DFT results

Pb2TeSe [R-3m] (temperature: 900, bands: hse06, carriers: electrons, doping: 19) was studied in AMSET without the carriers' screening of phonons (r2SCAN's bands fitted to HSE06's, with spin-orbit coupling), where its electron mobility at 900 K (AMSET) equals 137 cm²/Vs, its AMSET electron mobility along the second-best axis at 900 K equals 134 cm²/Vs, its POP share of the total electron scattering rate at 900 K (pure crystal) equals 97 %, its 1/τ_POP (electrons, pure crystal, 900 K) equals 115.1 per ps, its μ_e (n = 10¹⁹ cm⁻³, 900 K, AMSET) equals 127 cm²/Vs and its AMSET n-type conductivity at 900 K for n = 10¹⁹ cm⁻³ equals 248 S/cm.
Ba2SrOs3Ir3B6 [F222, no. 22] was studied in r2SCAN, where its theoretical density equals 10.97 g/cm3, its energy relative to the most stable decomposition products equals 49 meV/atom, its cohesive energy of the solid equals 6.34 eV per atom and its total density of states (TDOS) at E_F equals 0.32 per eV per atom.
Sc3C4 [Cmcm, no. 63] (spin-orbit: if heavy) was studied in isotropic Eliashberg theory in r2SCAN, where its T_c from the isotropic Eliashberg equations using r2SCAN with any SOC correction applied equals 0.0 K.
LiFe3Te4 [P-43m, no. 215] (double counting: fixed, bands: r2scan, kelvin: 600) was studied in r2SCAN+DMFT at 600 K with a fixed double counting, where its sensitivity of the electrical resistivity to a factor-of-ten decrease in the assumed scattering rate equals 4 %, its DMFT power factor in the paramagnetic state at 600 K equals 0.1 μW/(cm K²) and its paramagnetic DMFT electronic thermal conductivity at 600 K equals 2.8 W m⁻¹ K⁻¹.
TiTaO4 [P2_1/c, no. 14] was studied in r2SCAN, where its bulk modulus equals 228 GPa.
chalcopyrite AgGaTe2 was studied in r2SCAN+rVV10 with independent particles and HSE06's gap, where its variation of the optical absorption onset with polarisation equals 0.18 eV, its electronic contribution to the relative permittivity at the independent-particle level equals 9.22, its photovoltaic efficiency limit for an absorber thickness of 500 nm equals 29.1 % and its absorption coefficient at 589 nm equals 7.60 per μm. In the lab, it shows an electronic permittivity of 11 (along c, 300 K).
Within HSE06 with spin-orbit coupling where it matters, at 300 K, AlBP2 [I-42d, no. 122] is found to have a hole density-of-states effective mass (HSE06) of 0.94 m_e.
Ba2CuUO6 [I4/m, no. 87] was studied in r2SCAN+U, where its magnetization M equals 0.00 μ_B/atom.
TaWSe [P4/nmm, no. 129] was studied in r2SCAN, where its median-to-maximum ratio of the plasma frequencies along the three principal axes equals 1, its solar absorption efficiency of a flat surface equals 42 %, its T_vis (daylight, 10 nm thick film) equals 28 %, its −ε_1/ε_2 at 633 nm equals 0.01, its R(633 nm) equals 55 % and its reflectance contrast between polarisations at 633 nm equals 13 points.
ScZr4Os5 [P4/m, no. 83] was studied in r2SCAN, where its G-modulus equals 108 GPa and its Young's modulus (Y) equals 277 GPa.
Within r2SCAN+rVV10, Dy3ScAlS7 [P63] (no spin) is found to have a mean atomic volume of 23.4 Å^3/atom.
The (111) surface of Zr2CoCuGe2 [I-42d, no. 122] (non-spin-polarized) was studied in r2SCAN (remark: may be polar), where its surface energy γ equals 2.11 J m⁻².